DFT results

* H⁻ + RuO2H⁺ (rearranged) ion-pair channel of gas-phase RuO2H2 under electron impact: ωB97M-V//ωB97X-D3(BJ) (remark: not checked against measurements; unsure, as CCSD(T) disagrees) thermochemical threshold energy at 0 K 10.86 eV
* low-density amorphous structure of InGaZnO4 at 5.24 grams per cubic centimetre, O atom (neighbours Zn at 2.07 Å (which has 4 O), Zn at 2.07 Å (4 O), In at 2.09 Å (4 O), In at 2.21 Å (5 O); 2.73 Å from the defect) at an O vacancy (charge +2; the missing O was bonded to 2 In, 1 Ga and 1 Zn; nearest metals Zn at 1.9 Å, Ga at 2.0 Å, In at 2.3 Å, In at 3.1 Å and In at 3.6 Å): r2SCAN meta-GGA (remark: not checked against measurements; a learned potential made the glass; includes a lasting rearrangement of the glass; without the cell's charged background, about 0.2 eV higher per unit of positive charge; with the core hole its sign may differ) initial-state O 1s binding-energy shift (relative to its element's mean in the defect-free film) 0.28 eV, initial-state O 1s binding-energy shift (relative to the same atom without the defect) 0.91 eV
* the gas-phase dissociative ionization e⁻ + iPrCpH → C8H11 (SMILES C[C](C)C1=CC=CC1) + H⁺ + 2 e⁻, parent molecule: 1-isopropylcyclopentadiene: r2SCAN-D4//ωB97X-D3(BJ) thermochemical threshold energy at 0 K 16.51 eV
* hydroxylated monoclinic ZrO2(-111) surface (4.5 bridging OH/nm²), Si atom (bonded to 2 N and 2 C) of intact adsorbed SiMe2(NMe2)2, coverage 0.75 per nm²: r2SCAN+rVV10 (remark: a bond of the surface opens) shortest bond length Si-N 1.79 Å, longest bond length Si-N 1.80 Å, shortest bond length Si-C 1.87 Å, longest bond length Si-C 1.88 Å, height above the adsorbate-free surface's top heavy atom 1.9 Å
* tetragonal (P42/nmc) Hf0.5Zr0.5O2 with Sm on 12.5% of the cation sites and compensating vacancies on 3.12% of the O sites, stress-free, one quasi-random Hf14Zr14Sm4O62 cell: r2SCAN meta-GGA (remark: not checked against measurements; the tetragonal cell is distorted, and is tetragonal only on average; nearer to cubic than to tetragonal) mean optical permittivity 4.82
* Si3Ge (space group P-4m2) with 4.17% of the Si atoms replaced by In (1.5×10²¹ cm⁻³), ordered alloy, periodic array of neutral dopants, site beside 2 Si and 2 Ge, at the undoped r2SCAN lattice, site symmetry mm2, no spin-orbit coupling: TASK on r2SCAN geometries (remark: the same calculation in HSE06 missed its lab check; another form is close in energy, and other methods may prefer it) optical effective mass along c (undoped host with as many holes in rigid bands) 0.344 m_e, optical effective mass perpendicular to c (undoped host with as many holes in rigid bands) 0.343 m_e
* an isolated pair of neutral Ti and W atoms, lowest electronic state found, head-on collision, by centre-of-mass energy: scalar-relativistic Hartree-Fock (remark: not checked against measurements) distance of closest approach (at 300 eV) 0.842 Å, distance of closest approach (at 1000 eV) 0.622 Å, distance of closest approach (at 3000 eV) 0.4452 Å
* ZB InP, native phosphorus interstitial (P_{i}), charge 0, spin 1/2, about Cs symmetry, nucleus: In with 4 P at 2.45 to 2.60 Å, 2.45 Å from the atom with the most spin: HSE06 hybrid DFT (remark: the isotropic part lacks core polarization) isotropic ¹¹⁵In hyperfine coupling a -90.7 MHz, axial ¹¹⁵In hyperfine coupling b (A∥ = a + 2b) -4.66 MHz
* a-In-Zn-O (cation ratio In:Zn = 1:2), O atom (bonded to 2 In and 2 Zn at 2.02 to 2.19 Å), defect-free, quenched sample 1: HSE06 on r2SCAN geometries (remark: such values missed their lab check; a learned potential made the glass) quadrupole coupling C_Q of ¹⁷O 2.12 MHz
* LiF(100), reaction Li(NH3)* + F* → Li vacancy + LiF(NH3)(g) at a top Li atom (originally bonded to 5 F), 1.18 nm² cell: r2SCAN+rVV10 (remark: not checked against measurements) desorption energy of the etch product 3.72 eV
* isolated neutral Ba–Ta atom pair, lowest electronic state found, head-on collision, by centre-of-mass energy: scalar-relativistic MP2 (remark: not checked against measurements; lacks spin-orbit coupling, which matters here) distance of closest approach (at 10 eV) 1.799 Å, distance of closest approach (at 30 eV) 1.561 Å, distance of closest approach (at 100 eV) 1.273 Å
* silicon-doped P6₃mc GaN with 1.39% substitution on the gallium sublattice (6.1×10²⁰ dopant atoms/cm³), periodic array of neutral dopants, at the undoped r2SCAN lattice, no spin-orbit coupling: TASK on r2SCAN geometries (remark: the same calculation in HSE06 missed its lab check) Fermi level above the valence band edge 3.910 eV, rise of the absorption edge 1.055 eV, optical effective mass of the electrons 0.363 m_e, unscreened plasma energy 1.52 eV
* SiHCl3 adsorbed on β-Si3N4(0001) with 6.0 OH and 6.0 NH per nm², coverage 0.67 per nm², intact: r2SCAN+rVV10 (remark: not checked against measurements; the surface is metastable, as it has a lower form) adsorption energy (negative if bound) -0.47 eV
* F_i defect in amorphous In-Ga-Zn oxide, cation ratio In:Ga:Zn = 3:1:2, at a site where it rests at charge -1 as a fluoride ion, with F bonded to Ga at 2.22 Å, In at 2.28 Å, In at 2.44 Å, Fermi level at the conduction band minimum, against ½F2: HSE06 (relaxed in HSE06) (remark: a learned potential made the glass; not checked against measurements; one site in one model; includes a lasting rearrangement of the glass) formation energy (charge -1) -3.26 eV
* gas-phase reaction Si(NMe2)3(StBu) → Si(NMe2)3 + StBu: ωB97M(2)//PBE0-D3(BJ) (remark: not checked against measurements) bond dissociation enthalpy at 298 K 382.8 kJ/mol
* reaction Ta((CH3)3CN)(N(CH3)2)3* + H* → Ta((CH3)3CN)(N(CH3)2)2* + HN(CH3)2* on Al-terminated Al3Ta(110): rev-vdW-DF2 (remark: this method puts whole depositions too far uphill) reaction energy (each species adsorbed separately) -0.64 eV